We ran r2SCAN meta-GGA on orthorhombic FeMnLa$_{2}$Si$_{4}$ [Amm2] and found that its Fe 3d orbital occupancy per atom is 6.8, its band center ε_3d − E$_{F}$ of occupied Fe states is -2.18 eV, its Si 3p orbital occupancy per atom is 3.0 and its band center ε_3p − E$_{F}$ of occupied Si states is -3.35 eV.